formula & space group & case & theory & remark & result \\
\hline
cubic Cl6 Cs2 Li1 Sb1(111) surface & Fm$\bar{3}$m & - & r2SCAN+rVV10 & may be polar & surface energy 0.42 J/m2 \\
orthorhombic Ba2 Co1 Cu2 La1 O7 & Pmmm & - & r2SCAN meta-GGA & - & volume 13.9 Å³/atom \\
Ti4CO & Imma & - & r2SCAN meta-GGA & the magnetic order is undecided & magnetic moment 0.13 μB/atom \\
orthorhombic Ge1 O8 Ti3 & Cmmm & - & HSE06 hybrid DFT & - & theoretical band gap 3.14 eV \\
Ni2Co3O8 & C2/m & (100) surface & r2SCAN meta-GGA & - & surface energy 1.05 J/m2 \\
monoclinic In$_{7}$V$_{8}$WO$_{32}$ (indium vanadium tungsten oxide) & C2/m & - & r2SCAN meta-GGA & the magnetic order is undecided & largest atomic moment 0.87 μB; magnetisation 0.05 T \\
Hf3Co2Si3 & Cmcm & - & r2SCAN meta-GGA & - & elongation of the equilibrium shape 1.05; flatness of the equilibrium shape 1.151; share of the equilibrium shape on its main form of face 18 %; mean surface energy of the equilibrium shape 2.24 J/m²; formation energy of a 5 nm particle -0.552 eV per atom; sphericity of the equilibrium shape 0.95 \\
orthorhombic As1 Sb1 Te3 & Pnma & - & HSE06 hybrid DFT & - & theoretical band gap 0.69 eV \\
tetragonal ZnInAlS$_{4}$ (zinc indium aluminum sulfide) & I$\bar{4}$ & - & r2SCAN+rVV10 & - & magnetic moment 0.00 μB/atom \\
TlSr20Au7O32 & I-42m & - & r2SCANh & - & theoretical band gap with spin-orbit coupling 2.78 eV; density 7.06 g/cm³; energy above competing phases 15 meV/atom \\
rhombohedral Sc$_{3}$MoO$_{6}$ (scandium molybdenum oxide) & R$\bar{3}$ & - & r2SCAN+U+rVV10 & - & formation energy -3.43 eV/atom \\
orthorhombic V$_{4}$O$_{9}$ (vanadium oxide) & Pnma & - & r2SCAN+U & the magnetic order is undecided & largest atomic moment 0.68 μB; magnetisation 0.15 T; size of the spin polarisation at Fermi level 100 %; lead of parallel spins over the best other order 3 meV per magnetic atom \\